{"compound": "MoCu5 intermetallic", "space_group": "P4/mmm, tetragonal", "system": "(110) face, 5.4 Å thick layer", "method": "r2SCAN meta-GGA", "remark": "doubtful", "electronic DOS in a window of about ±0.2 eV centered on the Fermi energy [states/eV per atom]": 0.667}
{"compound": "ScPd2Sn", "system": "(10-10) film, about 12 Å thick (on the ordered crystal's own axes), with Ni for the outermost Pd", "method": "HSE06 hybrid DFT", "electronic DOS in a window of about ±0.2 eV centered on the Fermi energy [states/eV per atom]": 0.382}
{"compound": "CaHgSn intermetallic", "space_group": "P6_3mc, hexagonal", "system": "(10-10) face, 16.6 Å thick layer", "method": "r²SCAN+SOC", "electronic DOS in a window of about ±0.2 eV centered on the Fermi energy [states/eV per atom]": 0.309}
{"compound": "SrCuIn3 intermetallic", "space_group": "I4mm, tetragonal", "system": "(100) face, 4.5 Å thick layer", "method": "HSE06 hybrid DFT", "electronic DOS in a window of about ±0.2 eV centered on the Fermi energy [states/eV per atom]": 0.680}
{"compound": "Pd5Ni intermetallic", "space_group": "P4/mmm, tetragonal", "system": "(101) face, 10.6 Å thick layer", "method": "DFT-LDA", "electronic DOS in a window of about ±0.2 eV centered on the Fermi energy [states/eV per atom]": 1.991, "spin polarisation of the electronic states near the Fermi level [%]": -35.88, "highest spin moment of any atom [μB]": 0.904}
{"compound": "VCr", "space_group": "Imma", "system": "(110) surface, 3.5 Å film", "method": "r2SCAN meta-GGA", "remark": "doubtful", "electronic DOS in a window of about ±0.2 eV centered on the Fermi energy [states/eV per atom]": 1.095}
{"compound": "magnesium iridium silicide Mg2Ir2Si", "space_group": "P4/mbm, tetragonal", "system": "(100) face, 9.1 Å thick layer", "method": "GGA-PBEsol", "remark": "doubtful", "electronic DOS in a window of about ±0.2 eV centered on the Fermi energy [states/eV per atom]": 0.498}
{"compound": "gold indium antimonide Au3In2Sb", "space_group": "Cmcm, orthorhombic", "system": "(010) face, 11.1 Å thick layer", "method": "r2SCAN meta-GGA", "remark": "doubtful", "electronic DOS in a window of about ±0.2 eV centered on the Fermi energy [states/eV per atom]": 0.451}
{"compound": "SrNiAl2 intermetallic", "space_group": "R-3m, rhombohedral", "system": "(11-20) face, 6.3 Å thick layer", "method": "HSE06 hybrid DFT", "remark": "doubtful", "electronic DOS in a window of about ±0.2 eV centered on the Fermi energy [states/eV per atom]": 0.540}
{"compound": "yttrium rhodium silicide Y2RhSi2", "space_group": "P4/mbm, tetragonal", "method": "r2SCAN meta-GGA", "electronic DOS in a window of about ±0.2 eV centered on the Fermi energy [states/eV per atom]": 0.475}
{"compound": "PdAu3In intermetallic", "space_group": "Cmcm, orthorhombic", "method": "HSE06 hybrid DFT", "electronic DOS in a window of about ±0.2 eV centered on the Fermi energy [states/eV per atom]": 0.260}
{"compound": "Zr4CN3", "space_group": "P4/mmm, tetragonal", "system": "(110) face, 9.2 Å thick layer", "method": "rVV10", "electronic DOS in a window of about ±0.2 eV centered on the Fermi energy [states/eV per atom]": 0.308}
{"compound": "BaSr8Ca4 intermetallic", "space_group": "I4/m, tetragonal", "system": "(100) face, 7.4 Å thick layer", "method": "HSE06 hybrid DFT", "electronic DOS in a window of about ±0.2 eV centered on the Fermi energy [states/eV per atom]": 1.069}
{"compound": "Sc2Co3Al", "system": "(10-10) film, about 9 Å thick (on the ordered crystal's own axes), with Ni for the outermost Co", "method": "GGA-PBEsol", "electronic DOS in a window of about ±0.2 eV centered on the Fermi energy [states/eV per atom]": 1.061, "spin polarisation of the electronic states near the Fermi level [%]": -9.08, "highest spin moment of any atom [μB]": 0.321}
{"compound": "Au2Al intermetallic", "space_group": "I4_1/amd, tetragonal", "method": "DFT-LDA", "electronic DOS in a window of about ±0.2 eV centered on the Fermi energy [states/eV per atom]": 0.308}
{"compound": "Ti2Rh3 intermetallic", "system": "(001)-oriented film, ~8 Å thick, outermost Rh replaced by Ir", "method": "MS0", "electronic DOS in a window of about ±0.2 eV centered on the Fermi energy [states/eV per atom]": 0.947}